Crystal & Space group & Case & Functional & Remark & Defect formation energy [eV] \\
\hline
Hf2Ti2VN5 & R-3m, rhombohedral & neutral point defect Vac_V, pure-element reservoirs, 40-atom supercell & r²SCAN+SOC & doubtful: it includes the strain energy of another functional's geometry & 1.59 \\
HfPt6Ag & P4/mmm, tetragonal & neutral point defect V_Pt (next to 4 Ag and 8 Pt), pure-element reservoirs, 32-atom supercell & r2SCAN & - & 1.48 \\